## orthorhombic Mn2FeAl intermetallic (Imm2)
r2SCAN results
density: 6.18 g/cm³
energy above competing phases: 25 meV/atom
cohesive energy: 3.84 eV/atom
states at Fermi level: 0.42 per eV per atom

## tetragonal copper gold indium sulfide Cu7AuIn8S16 (I-4), spin-restricted
r²SCANh results
density: 5.00 g/cm³